Mg(101̄1) on top of TiB(001) | r2SCAN+rVV10 | W_sep 3.00 J/m² | shortest film–substrate distance 2.38 Å | contact potential difference -0.0119 eV
amorphous La2Si2O7 on 4H-SiC | r2SCAN with hybrid band edges (remark: a learned potential made the glass) | valence band offset (VBO, barrier for holes from 4H-SiC into La₂Si₂O₇) 1.87 eV
LaPd₃(110) deposited on LiOH(001) | r2SCAN+rVV10 with HSE06 band edges (remark: this method failed a lab check: a barrier's change between two metals on one substrate) | Ec − EF at the interface 1.04 eV | EF − Ev at the interface 5.15 eV
Pd₂Si(112̄1) on top of ZnTe(110) | r2SCAN+rVV10 | shortest film–substrate distance 2.52 Å | interface dipole potential 0.518 eV
Ge(110)/BeTe(110) | r2SCAN+rVV10 with HSE06 band edges | valence band step from BeTe to Ge 1.11 eV | conduction band step from BeTe to Ge -0.605 eV
GaS monolayer on a ZrTe₂ electrode | r2SCAN+rVV10 with HSE06 band edges (remark: this method failed a lab check: a barrier's change between two contacts, against spectra) | Ec − EF at the interface 1.40 eV | EF − Ev at the interface 1.87 eV
Mo₂GaC(0001) deposited on InGaN₂(100) [wurtzite (11-20)] | r2SCAN+rVV10 with HSE06 band edges (remark: this method failed a lab check: a barrier's change between two metals on one substrate) | Ec − EF at the interface -0.153 eV | EF − Ev at the interface 1.75 eV
SnSe₂ monolayer on a HfN(100) electrode | r2SCAN+rVV10 (remark: the sheet didn't stay whole) | work of separation without relaxation 2.94 J/m² | interlayer spacing at the contact 2.57 Å | work function Φ of the contact 2.28 eV | VL shift on addition of the two-dimensional layer 2.77 eV
BaF₂(110) on top of tetragonal GeO₂(110) | r2SCAN+rVV10 | W_sep 0.831 J/m² | shortest film–substrate distance 1.80 Å | interface dipole potential -2.42 eV
Mo₃Ta/amorphous Al₂O₃ interface | r2SCAN meta-GGA (remark: a learned potential made the glass) | Φm,vac (separated metal slab) 3.96 eV | ideal work of separation with unrelaxed surfaces 2.40 J/m²
P6/mmm HfB2(11-20) on Pm-3m KMgF3(100) | r2SCAN+rVV10 | shortest film–substrate distance 2.13 Å | interface dipole potential 1.01 eV
rhombohedral AlGeSe (space group R3̄m) | r2SCAN+rVV10 | net spin moment 0.0 μB per atom
rhombohedral TiCrN₂ (space group R3̄m) | r2SCAN meta-GGA | volumetric mass density 5.79 g/cm^3 | signed distance to the hull of all other phases (positive above) 29 meV atom⁻¹ | cohesive energy (E_coh) 5.81 eV per atom | density of states at the Fermi level 0.25 per eV per atom
Al₀.₁₈₇₅Ga₀.₈₁₂₅N/In₀.₁₈₇₅Al₀.₅Ga₀.₃₁₂₅N heterojunction on a (0001) Al₀.₁₈₇₅Ga₀.₈₁₂₅N substrate | HSE06+SOC | conduction band step from Al₀.₁₈₇₅Ga₀.₈₁₂₅N to In₀.₁₈₇₅Al₀.₅Ga₀.₃₁₂₅N -0.196 eV | calculated Eg(Al₀.₁₈₇₅Ga₀.₈₁₂₅N) 3.60 eV | calculated Eg(In₀.₁₈₇₅Al₀.₅Ga₀.₃₁₂₅N) 3.38 eV
Pm-3m YbHg(100) on Fm-3m Cu(100), fit 3 | r2SCAN+rVV10 | W_sep 2.60 J/m² | shortest film–substrate distance 2.95 Å | contact potential difference -1.33 eV
hexagonal GaZn₂O₂N (space group P6₃mc) | r2SCAN+rVV10 | B0 169 GPa
Fm-3m Ag(100) on F-43m ZnTe(100) | r2SCAN+rVV10 (remark: this method failed a lab check: work of separation) | W_sep 0.915 J/m²
monolayer InOBr stacked on monolayer phosphorene | r2SCAN+rVV10 with HSE06 band edges | conduction band step from phosphorene to InOBr -0.458 eV
monolayer PtTe₂ stacked on monolayer MoSe₂ | HSE06 with r2SCAN's spin-orbit shift | calculated Eg(MoSe₂) 1.79 eV | calculated Eg(PtTe₂) 0.646 eV
Ag(111) on top of LaFeO₃(110), fit 3 | r2SCAN+rVV10 (remark: this method failed a lab check: work of separation) | W_sep 0.660 J/m²
In₀.₆₂₅Ga₀.₃₇₅P₀.₆₂₅Sb₀.₃₇₅/Cd₀.₈₁₂₅Mg₀.₁₈₇₅S heterojunction on a (110) AlAs₀.₅₆₂₅Sb₀.₄₃₇₅ substrate | HSE06+SOC (remark: this method failed a lab check: barrier for electrons) | conduction band step from In₀.₆₂₅Ga₀.₃₇₅P₀.₆₂₅Sb₀.₃₇₅ to Cd₀.₈₁₂₅Mg₀.₁₈₇₅S -0.225 eV
Os(101̄1) on top of 6H SiC(101̄0) | r2SCAN+rVV10 (remark: this method failed a lab check: work of separation) | W_sep 4.22 J/m²
Sc₂C(011̄1) on top of YScO₃(100) | r2SCAN+rVV10 (remark: this method failed a lab check: work of separation) | W_sep 2.19 J/m²
Nb₂C(100) on top of K₂PtS₂(011) | r2SCAN+rVV10 (remark: this method failed a lab check: work of separation) | W_sep 1.12 J/m²
monolayer WS2 on Ru(10-10) | r2SCAN+rVV10 with HSE06 band edges (remark: this method failed a lab check: a barrier's change between two contacts, against spectra) | Ec − EF at the interface 0.901 eV | EF − Ev at the interface 1.17 eV
LiTa₃O₈(110) on top of NaBr(110) | r2SCAN+rVV10 | W_sep 0.572 J/m² | shortest film–substrate distance 2.27 Å | interface dipole potential 1.82 eV
SnSb₂Te₄(0001)/BaGeO₃(001) | r2SCAN+rVV10 with HSE06 band edges | valence band step from BaGeO₃ to SnSb₂Te₄ 2.15 eV | conduction band step from BaGeO₃ to SnSb₂Te₄ -3.13 eV
InS(010) on top of SnS(100), fit 2 | r2SCAN+rVV10 | W_sep 0.264 J/m² | shortest film–substrate distance 3.34 Å | interface dipole potential 0.563 eV
CdSe/Zn₀.₁₈₇₅Mg₀.₈₁₂₅Se heterojunction on a (001) Zn₀.₁₂₅Cd₀.₈₇₅Se substrate | HSE06+SOC | conduction band step from CdSe to Zn₀.₁₈₇₅Mg₀.₈₁₂₅Se 1.09 eV | valence band step from Zn₀.₁₈₇₅Mg₀.₈₁₂₅Se to CdSe 0.560 eV | calculated Eg(CdSe) 1.37 eV | calculated Eg(Zn₀.₁₈₇₅Mg₀.₈₁₂₅Se) 3.03 eV
orthorhombic HgY₃Te₂ (space group Immm) | r2SCAN+rVV10 | cell volume per atom 29 Å3/atom
Ba₃MgNb₂O₉(011̄1)/NaCl(100) | r2SCAN+rVV10 with HSE06 band edges | valence band step from NaCl to Ba₃MgNb₂O₉ -0.181 eV | conduction band step from NaCl to Ba₃MgNb₂O₉ -2.61 eV
Sn(110) on top of CoSi(110) | r2SCAN+rVV10 | W_sep 1.86 J/m² | shortest film–substrate distance 2.58 Å | contact potential difference -0.554 eV